With r2SCAN+rVV10, we obtain for C6H9F6NdO9 (space group P-1, triclinic) a shear modulus of 9.7 GPa, a Young modulus of 25.4 GPa, a ν of 0.31, a density ρ of 2.53 g/cm³, a bulk modulus B of 22.2 GPa and a universal anisotropy index A^U of 2.5.
With r²SCAN, we obtain for Pd2TeO6 (space group P42/mnm, tetragonal) a mean Bader charge on palladium atoms of 1.41 e, a mean Bader charge on tellurium atoms of 3.11 e and a mean Bader charge on oxygen atoms of -0.99 e.
Calculations on the silver aluminum chloride AgAlCl5 (space group C2/c, monoclinic) with r2SCAN+rVV10 yield an EFG tensor eigenvalue Vzz for Ag of -6.03 ×10²¹ V/m², an Ag quadrupolar asymmetry parameter ηQ of 0.21, an EFG tensor eigenvalue Vzz for Al of -1.48 ×10²¹ V/m², an Al quadrupolar asymmetry parameter ηQ of 0.41, an Al quadrupolar coupling magnitude of 5.25 MHz and a highest-frequency Al NQR line of 1.53 MHz.
With r²SCAN, we obtain for the barium gallium germanide Ba2GaGe3 (space group Fmmm, orthorhombic) an EFG tensor eigenvalue Vzz for Ga of -0.68 ×10²¹ V/m², a Ga quadrupolar asymmetry parameter ηQ of 0.61, a Ga quadrupolar coupling magnitude of 2.83 MHz and a highest-frequency Ga NQR line of 1.50 MHz.